Simulation summary

formula, system, method, remark, result
surface reaction SiH3OH_ads → SiH2OH_ads + H_ads on single-crystal W(110), -, harmonic transition-state theory on r2SCAN+rVV10//rev-vdW-DF2, the same calculation in rev-vdW-DF2 missed its lab check on barriers; it probably has a faster way to split, "log10(k_1/s⁻¹), forward step, T = 200 °C 12.9; log10(k_1/s⁻¹), forward step, T = 300 °C 12.9; log10(k_1/s⁻¹), forward step, T = 400 °C 13.0; log₁₀(k_−1/s⁻¹), reverse step, per site with θ = 1 for each reacting adsorbate, T = 300 °C 9.1; log10 of the reactive uptake coefficient per gas-surface collision at T = 300 °C 0.0"
AlI* -> Al* + I* on Al/Sc-terminated Al3Sc (111), -, harmonic transition-state theory on rev-vdW-DF2, this method missed its lab check on barriers, "log10(k_1/s⁻¹), forward step, T = 200 °C 12.3; log10(k_1/s⁻¹), forward step, T = 300 °C 12.3; log10(k_1/s⁻¹), forward step, T = 400 °C 12.3; log₁₀(k_−1/s⁻¹), reverse step, per site with θ = 1 for each reacting adsorbate, T = 300 °C 9.9; log10 of the reactive uptake coefficient per gas-surface collision at T = 300 °C 0.0"
reaction CHOH* → CH* + OH* on Ir(111) precovered with 7.8 CH per nm², A = 1.03 nm², harmonic transition-state theory on RPBE//rev-vdW-DF2, -, "log10(k_1/s⁻¹), forward step, T = 200 °C 2.9; log10(k_1/s⁻¹), forward step, T = 300 °C 4.6; log10(k_1/s⁻¹), forward step, T = 400 °C 5.8; log₁₀(k_−1/s⁻¹), reverse step, per site with θ = 1 for each reacting adsorbate, T = 300 °C 5.1"
NH3* → NH2* + H* on the Ni/Si-terminated NiSi(010) surface (lattice parameters b < a < c), -, harmonic transition-state theory on r2SCAN+rVV10//rev-vdW-DF2, the same calculation in rev-vdW-DF2 missed its lab check on barriers, "log10(k_1/s⁻¹), forward step, T = 200 °C 7.9; log10(k_1/s⁻¹), forward step, T = 300 °C 8.7; log10(k_1/s⁻¹), forward step, T = 400 °C 9.3; log₁₀(k_−1/s⁻¹), reverse step, per site with θ = 1 for each reacting adsorbate, T = 300 °C 4.7; log10 of the reactive uptake coefficient per gas-surface collision at T = 300 °C 0.0"
reaction PH* → H* + P* on Mo/N-terminated β-Mo2N(001), -, harmonic transition-state theory on rev-vdW-DF2, this method missed its lab check on barriers; the program warned about an electronic state; the saddle is mainly another motion than the bond's breaking, "log10(k_1/s⁻¹), forward step, T = 200 °C 10.0; log10(k_1/s⁻¹), forward step, T = 300 °C 10.6; log10(k_1/s⁻¹), forward step, T = 400 °C 11.0"
dissociation of adsorbed Al(CH3)Cl2 into adsorbed Al(CH3)Cl and Cl on the Al/Ir-terminated IrAl(110) surface, -, harmonic transition-state theory on rev-vdW-DF2, this method missed its lab check on barriers, "log10(k_1/s⁻¹), forward step, T = 200 °C 10.5; log10(k_1/s⁻¹), forward step, T = 300 °C 11.0; log10(k_1/s⁻¹), forward step, T = 400 °C 11.3; log₁₀(k_−1/s⁻¹), reverse step, per site with θ = 1 for each reacting adsorbate, T = 300 °C 10.8; log10 of the reactive uptake coefficient per gas-surface collision at T = 300 °C 0.0"
surface reaction CCO_ads → C2_ads + O_ads on single-crystal Ru(10-15), -, harmonic transition-state theory on r2SCAN+rVV10//rev-vdW-DF2, the same calculation in rev-vdW-DF2 missed its lab check on barriers, "log10(k_1/s⁻¹), forward step, T = 200 °C 0.5; log10(k_1/s⁻¹), forward step, T = 300 °C 2.7; log10(k_1/s⁻¹), forward step, T = 400 °C 4.3; log₁₀(k_−1/s⁻¹), reverse step, per site with θ = 1 for each reacting adsorbate, T = 300 °C -6.9"
the reaction NH2NH* → NHNH* + H* on Mo(110), -, harmonic transition-state theory on optB88-vdW//rev-vdW-DF2, the same calculation in rev-vdW-DF2 missed its lab check on barriers, "log10(k_1/s⁻¹), forward step, T = 200 °C 4.6; log10(k_1/s⁻¹), forward step, T = 300 °C 6.1; log10(k_1/s⁻¹), forward step, T = 400 °C 7.3; log₁₀(k_−1/s⁻¹), reverse step, per site with θ = 1 for each reacting adsorbate, T = 300 °C -2.2"
SiCl2F2* → SiCl2F* + F* step on the Ni-terminated δ-Ni2Si(100) slab (axes b < a < c), -, harmonic transition-state theory on optB88-vdW//rev-vdW-DF2, "the same calculation in rev-vdW-DF2 missed its lab check on barriers; the path may rise further; only an estimate, as no saddle converged; further bonds break past the saddle", "log10(k_1/s⁻¹), forward step, T = 200 °C 10.5; log10(k_1/s⁻¹), forward step, T = 300 °C 10.8; log10(k_1/s⁻¹), forward step, T = 400 °C 11.0; log₁₀(k_−1/s⁻¹), reverse step, per site with θ = 1 for each reacting adsorbate, T = 300 °C 8.0; log10 of the reactive uptake coefficient per gas-surface collision at T = 300 °C -0.1"
the reaction Ti(cyclo[CCHCHCHCH])Cl3* → TiCl3* + cyclo[CCHCHCHCH]* on Al-terminated Al3Ti(110), -, harmonic transition-state theory on rev-vdW-DF2, this method missed its lab check on barriers, "log10(k_1/s⁻¹), forward step, T = 200 °C 6.2; log10(k_1/s⁻¹), forward step, T = 300 °C 7.5; log10(k_1/s⁻¹), forward step, T = 400 °C 8.3; log₁₀(k_−1/s⁻¹), reverse step, per site with θ = 1 for each reacting adsorbate, T = 300 °C 11.8"
*SiCl2N(CH3)2 → *SiClN(CH3)2 + *Cl on NiSi2(111) (Si-terminated), -, harmonic transition-state theory on RPBE//rev-vdW-DF2, -, "log10(k_1/s⁻¹), forward step, T = 200 °C 1.8; log10(k_1/s⁻¹), forward step, T = 300 °C 3.4; log10(k_1/s⁻¹), forward step, T = 400 °C 4.6; log₁₀(k_−1/s⁻¹), reverse step, per site with θ = 1 for each reacting adsorbate, T = 300 °C 3.4"
the reaction CH2NH* → CH2N* + H* on N-terminated ε-TaN(10-11), -, harmonic transition-state theory on RPBE//rev-vdW-DF2, -, "log10(k_1/s⁻¹), forward step, T = 200 °C -1.1; log10(k_1/s⁻¹), forward step, T = 300 °C 1.4; log10(k_1/s⁻¹), forward step, T = 400 °C 3.2; log₁₀(k_−1/s⁻¹), reverse step, per site with θ = 1 for each reacting adsorbate, T = 300 °C -1.2; log10 of the reactive uptake coefficient per gas-surface collision at T = 300 °C 0.0"
surface reaction RhO2_ads → RhO_ads + O_ads on single-crystal Rh(211), -, harmonic transition-state theory on rev-vdW-DF2, this method missed its lab check on barriers, "log10(k_1/s⁻¹), forward step, T = 200 °C 9.9; log10(k_1/s⁻¹), forward step, T = 300 °C 10.5; log10(k_1/s⁻¹), forward step, T = 400 °C 10.8; log₁₀(k_−1/s⁻¹), reverse step, per site with θ = 1 for each reacting adsorbate, T = 300 °C 8.0"
the reaction Co(tmeda)Cl2* + Si* → Co(tmeda)Cl* + SiCl* on Co/Si-terminated CoSi(100) precovered with 14.1 Si per nm², "1.56 nm² cell, tmeda: tetramethylethylenediamine", harmonic transition-state theory on r2SCAN+rVV10//rev-vdW-DF2, "the same calculation in rev-vdW-DF2 missed its lab check on clean surfaces' barriers; the surface itself rearranges; an adsorbed state may be short-lived; the energy of spin polarization is rev-vdW-DF2's; the slab's lower magnetic state isn't used; may be too fast, as any rise to the separated fragments isn't counted", base-10 logarithm of the per-site forward rate constant in s⁻¹ at 200 °C and unit coverages 5.9; base-10 logarithm of the per-site forward rate constant in s⁻¹ at 300 °C and unit coverages 7.3; base-10 logarithm of the per-site forward rate constant in s⁻¹ at 400 °C and unit coverages 8.2
elementary step PF3* → PF2* + F* on the Si-terminated (011) surface of PtSi (axes b < a < c), -, harmonic transition-state theory on rev-vdW-DF2, this method missed its lab check on barriers, "log10(k_1/s⁻¹), forward step, T = 200 °C 6.5; log10(k_1/s⁻¹), forward step, T = 300 °C 7.8; log10(k_1/s⁻¹), forward step, T = 400 °C 8.7; log₁₀(k_−1/s⁻¹), reverse step, per site with θ = 1 for each reacting adsorbate, T = 300 °C -4.1; log10 of the reactive uptake coefficient per gas-surface collision at T = 300 °C -5.6"
surface reaction Ti(N(CH3)2)2Cl2(ads) + Al(CH3)2(ads) → Ti(N(CH3)2)2Cl(ads) + Al(CH3)2Cl(ads) on aluminum-terminated γ-TiAl(110), -, harmonic transition-state theory on optB88-vdW//rev-vdW-DF2, the same calculation in rev-vdW-DF2 missed its lab check on barriers, "base-10 logarithm of the per-site forward rate constant in s⁻¹ at 200 °C and unit coverages 5.9; base-10 logarithm of the per-site forward rate constant in s⁻¹ at 300 °C and unit coverages 6.9; base-10 logarithm of the per-site forward rate constant in s⁻¹ at 400 °C and unit coverages 7.6; log₁₀(k_−1/s⁻¹), reverse step, per site with θ = 1 for each reacting adsorbate, T = 300 °C 5.1"